{"compound": "reaction Ru(cymene)(chd)* → Ru(cyclo[C(CH(CH3)2)CHCHC(CH2)CHCH])(chd)* + H* on Ru(0001) precovered with 5.0 O per nm²", "system": "1.59 nm² cell, chd: 1,3-cyclohexadiene, cymene: p-cymene", "method": "harmonic transition-state theory on RPBE//rev-vdW-DF2", "remark": "any barrier to entering the layer is left out; may be too fast, as any rise to the separated fragments isn't counted", "log₁₀ of the reaction probability per gas-surface collision at 300 °C, without blocking by the layer": -21.6}
{"compound": "reaction Mo((CH3)3CN)2Cl2* → Mo((CH3)3CN)Cl2* + (CH3)3CN* on Mo(110) precovered with 3.4 C2H5 per nm²", "system": "periodic surface cell of 1.75 square nanometres", "method": "harmonic transition-state theory on r²SCAN+rVV10//rev-vdW-DF2", "remark": "the same calculation in rev-vdW-DF2 missed its lab check on clean surfaces' barriers; may be too fast, as any rise to the separated fragments isn't counted", "log₁₀ of the reaction probability per gas-surface collision at 300 °C, without blocking by the layer": 0.0}